DFT results

| Formula | Symmetry | System | Functional | Remark | Result | experiment |
|---|---|---|---|---|---|---|
| AlO₆ScY₂ | #148 | - | SevenNet-l3i5 (machine-learned potential) | - | volume per atom 11.7 Å^3/atom | - |
| wurtzite GeSi | #186 | - | r2SCAN | doubtful: it includes the strain energy of another functional's geometry | heat of formation 0.03 eV per atom | - |
| Bi₂STe₂ | - | 2D sheet | PBE | doubtful | ionization energy 5.99 eV | - |
| C₃Ti₂V | #71 | - | PBEsol | - | heat of formation -0.79 eV per atom | - |
| CoCu₅Sn₆ | #164 | - | r2SCAN+rVV10 | doubtful: it includes the strain energy of another functional's geometry | heat of formation 0.01 eV per atom | - |
| cesium hexaiodostannate double perovskite | - | biaxially strained by -3% in the (001) plane | PET-MAD-S 1.6+D3(BJ) (machine-learned potential) | without LO-TO splitting | highest optical phonon frequency at Γ 170 cm^-1 | - |
| Cd₄HgSe₅ | #8 | - | PBEsol | - | heat of formation -0.49 eV per atom | - |
| 1T-SSeSn | - | - | HSEsol | - | theoretical smallest direct gap 1.978 eV | - |
| NbW3Si8 | Cmmm | - | PBEsol | - | maximum first-shell bond length around silicon 2.648 Å | - |
| Tl3Cu5O4 | Cm | - | MACE-MPA-0 (machine-learned potential) | - | volume per atom 18.1 Å^3/atom | - |
| Ge₄LuV | #22 | - | PBEsol | - | volume per atom 16.6 Å^3/atom | - |
| LaO₆SbSc₂ | #155 | - | r2SCAN | - | volume per atom 13.1 Å^3/atom | - |
| 24R-silicon carbide | - | biaxially strained by -0.5% in the (0001) plane | PET-OMat-S (machine-learned potential) | - | ΔE vs. the undeformed cell 0.954 meV atom⁻¹; half-trace of the in-plane stress tensor (compression negative) -2.939 GPa | - |
| GaVC2 | Cm | - | PBEsol | - | theoretical bandgap energy 0.32 eV | - |
| vanadium borate | #167 | using the AlBO₃ cell parameters | HSE06 | - | maximum local spin moment 1.535 μB | - |
| GeSb₂SeTe₃ | #160 | uniaxial [0001] strain of -1.2% | PBEsol | doubtful | N(E) within ~0.2 eV of E_F 0.287 states/eV per atom | - |
| GeH₂O₄Sr | #122 | - | r2SCAN | - | directionally averaged hole effective mass (harmonic mean) 2.966 mₑ | - |
| KNbO₂S | #99 | biaxially strained by +3% in the (001) plane | PBE | - | volume per atom 19.3 Å^3/atom | - |
| Co₂RhRu | #166 | - | MACE-MPA-0 (machine-learned potential) | - | heat of formation 0.15 eV per atom | - |
| nickel | #229 | - | r2SCAN | - | net magnetization 0.63 μB per atom | Ni (bcc, Im-3m): saturation moment per atom = 0.52 μB (film under 3.5 nm thick on GaAs(001)) |
| S₇SeSn₃Ti | #156 | uniaxial [11̄00] strain of -1.6% | PBE+D3(BJ) | - | lattice constant a 3.578 Å; c lattice constant 23.43 Å; crystal density 4.479 g/cm3; ⟨d_NN⟩ 2.531 Å; minimum distance from S to its nearest neighbors 2.410 Å; maximum first-shell bond length around sulfur 2.570 Å | - |
| GeSc₂Se₂Te₂ | #44 | - | HSE06 | - | theoretical bandgap energy 0.53 eV | - |
| GeTiO3 | R-3 | - | PBEsol | - | theoretical smallest direct gap 1.454 eV | - |
| zirconium nitride | #194 | biaxially strained by +3% in the (0001) plane | r2SCAN | without LO-TO splitting | highest optical phonon frequency at Γ 616 cm^-1 | - |
| GaInO₆Y₂ | #187 | - | HSE06@PBE | - | theoretical smallest direct gap 3.958 eV | - |
| Ge₃O₈Si | #71 | biaxially strained by -3% in the (001) plane | rigid-ion Morse (force field) | - | ΔE vs. the undeformed cell 37.15 meV atom⁻¹; half-trace of the in-plane stress tensor (compression negative) -22.93 GPa | - |
| 3R-niobium disulfide | - | +2.25% [0001]/[112̄0] shear strain | PBE+D3(BJ) | - | N(E) within ~0.2 eV of E_F 0.858 states/eV per atom; mean Fermi velocity ⟨v_F⟩ 2.496 10⁵ m/s; ΔE vs. the undeformed cell 0.377 meV atom⁻¹; shear component of the stress tensor 0.301 GPa | - |
| GeNiPtSi | #6 | +2.4% (001) biaxial strain, out-of-plane dimension fixed | SCAN | - | N(E) within ~0.2 eV of E_F 0.347 states/eV per atom | - |
| Ni2SbO5 | I41/amd | - | r2SCAN | - | maximum local spin moment 1.430 μB | - |
| GeSSb₂Te₃ | - | 2D sheet, +3% in-plane uniaxial strain perpendicular to the shortest lattice vector, other dimensions fixed | PBE | doubtful | ionization energy 5.06 eV | - |
| β-cobalt | - | - | vdW-DF2 | - | bulk elastic modulus 178 GPa | bulk modulus = 187 GPa (fcc) |
| CoPtSi₂ | #4 | biaxially strained by +2.25% in the (010) plane | PBEsol | - | N(E) within ~0.2 eV of E_F 0.377 states/eV per atom; ΔE vs. the undeformed cell 6.387 meV atom⁻¹; half-trace of the in-plane stress tensor (compression negative) 3.240 GPa | - |